## BaW$_{2}$O$_{6}$ [#12]
DFT-PBEsol results
formation energy per atom: -2.42 eV/atom

## PbSi$_{4}$C$_{3}$Ge$_{2}$ [#8]
DFT-PBEsol results
formation energy per atom: 0.34 eV/atom

## ordered SnS$_{1.5}$Te$_{0.5}$ [#156]
rVV10 results
formation energy per atom: -0.34 eV/atom

## Hg$_{2}$Pb$_{2}$TeSe$_{3}$ [#42]
DFT-r2SCAN results
formation energy per atom: -0.28 eV/atom

## Cu2CdTiS2Se2 [Fmm2]
DFT-HSE06 results
formation energy per atom: -0.79 eV/atom

## CaSnS2 [P4/mmm]
PET-OMat-S (machine-learned potential) results
formation energy per atom: -1.28 eV/atom

## TaW$_{2}$N$_{3}$ [#186]
MS1 results
remark: doubtful: it includes the strain energy of another functional's geometry
formation energy per atom: -0.10 eV/atom

## TiNbCr4 [F-43m]
MACE-MPA-0 (machine-learned potential) results
formation energy per atom: -0.09 eV/atom

## PbHgSTe [#8]
DFT-PBEsol results
formation energy per atom: -0.24 eV/atom

## Cd3Zn2Te5 [R3m]
PET-MAD-S 1.6+D3(BJ) (machine-learned potential) results
formation energy per atom: -0.53 eV/atom

## ordered YSi$_{0.75}$Ge$_{0.25}$ [#8]
MACE-MPA-0 (machine-learned potential) results
formation energy per atom: -0.86 eV/atom

## Mo2Co3Ag [P-6m2]
r2SCAN-L results
remark: doubtful: it includes the strain energy of another functional's geometry
formation energy per atom: 0.31 eV/atom

## Ge$_{4}$Sn$_{2}$S$_{4}$TeSe [#8]
DFT-r2SCAN results
remark: doubtful: it relaxed to a cell whose proportions differ from the given one's by over 8%
formation energy per atom: -0.21 eV/atom

## Mg$_{2}$TaN$_{3}$ [#15]
DFT-HSE06 results
remark: doubtful: it includes the strain energy of another functional's geometry
formation energy per atom: -1.18 eV/atom

## Y$_{4}$ZrAl$_{5}$ [#123]
DFT-PBEsol results
formation energy per atom: -0.41 eV/atom

## MgZnAl [#63]
r2SCAN+D3(BJ) results
remark: doubtful: it includes the strain energy of another functional's geometry
formation energy per atom: -0.01 eV/atom

## Ta$_{9}$Sn$_{2}$Pb [#12]
DFT-HSE06 results
formation energy per atom: 0.02 eV/atom

## BeCd$_{3}$Se$_{2}$Te$_{2}$ [#25]
r2SCAN+rVV10 results
formation energy per atom: -0.57 eV/atom

## double perovskite Ba$_{2}$MgTeO$_{6}$
DFT-r2SCAN results
formation energy per atom: -2.58 eV/atom

## GaAl$_{2}$SbP$_{2}$ [#8]
DFT-HSE06 results
remark: doubtful: it includes the strain energy of another functional's geometry
formation energy per atom: -0.47 eV/atom

## LaScPd2Ga2 [P-3m1]
DFT-r2SCAN results
formation energy per atom: -0.91 eV/atom

## SrCaLa$_{2}$Cu [#123]
DFT-PBEsol results
formation energy per atom: 0.12 eV/atom

## Ga$_{3}$SiCN$_{3}$ [#6]
SCAN+rVV10 results
formation energy per atom: -0.62 eV/atom

## TaNbC2 [P-6m2]
r2SCAN+SOC results
formation energy per atom: -0.58 eV/atom